First-principles data

Within SevenNet-l3i5 (machine-learned potential), LiMgPtSn (space group F-43m) is found to have a formation energy per atom of -0.7 eV per atom.
Within PBE0, As2In6P3Sb (space group P1) (remark: doubtful) is found to have a theoretical maximum gap around the Fermi energy of 0.952 eV and a theoretical gap between the highest occupied and lowest unoccupied levels of 0.952 eV.
The (001) face of ferrite (Fe) (d_slab = 8.5 Å) was studied in GGA-PBE, where its mean NN distance equals 2.466 Å, its film thickness (nucleus to nucleus) equals 7.224 Å and its minimum interatomic distance equals 2.456 Å.
Nb2O5 (space group Pmmn) was studied in GGA-PBEsol, where its theoretical energy band gap equals 2.1 eV. Experimentally, Nb2O5 (amorphous) has a band gap of 3.4 eV.